Te2Cl in Cmcm, no. 63 by r²SCAN+D4 => computed Kane energy E_P of the lowest direct interband transition 1.01 eV
Al4ZrC4 in P-3m1, no. 164 by r²SCAN => B_0 185 GPa
Al4Tb in Imma, no. 74 by r²SCAN (remark: 4f moments left out) => magnetic moment per atom 0.0 Bohr magnetons per atom
NaLiTe in Pnma by r²SCAN+rVV10 => E_f -1.2 eV atom⁻¹
CaSrIBr3 in P21/c, no. 14 by r²SCAN+rVV10 => static relative permittivity 8
Bi5F in I-4m2 by r²SCAN+rVV10 => V/N 29 Å³ per atom
β-BeO by r²SCAN, quasi-harmonic to first order => r²SCAN orientation-averaged coefficient of linear thermal expansion at 300 K 4.6 ×10⁻⁶ K⁻¹, average linear thermal expansion coefficient from 300 to 1000 K calculated with r2SCAN 7.8 ×10⁻⁶ K⁻¹, mode-averaged Grüneisen parameter at 300 K calculated with the r²SCAN functional 0.93 [lab value: BeO (P63mc): linear thermal expansion coefficient = 9 10⁻⁶/K (mean value), Grüneisen parameter = 1.27]
BiLi3S3 in Pmn21, no. 31 by r²SCAN+rVV10 => mass per unit volume 3.92 g/cm^3, energy above the convex hull of competing phases 43 meV/atom, cohesive energy (E_coh) 3.48 eV atom⁻¹
AlLiF4 in P21/c, no. 14 by r²SCAN => E_f -3.6 eV atom⁻¹
Na2PdAs2 in Cmcm by r²SCAN => electronic dielectric constant 12.44, min. optical phonon freq. (Γ point) 21 cm-1, frequency of the highest optical mode at the Γ point (LO–TO splitting included) 297 cm-1
Li3Se in P63/m, no. 176 by time-dependent LDA => main peak position of the TDDFT energy-loss function 14.7 eV
SrGaGe in P-6m2 by r²SCAN => V/N 25 Å³ per atom